Computed values

compound	symmetry	system	functional	remark	solution energy of Ag relative to bulk Ag [eV]
Nb4N3	#139	Ag_i defect	RPBE on r2SCAN geometries	not checked against measurements	5.78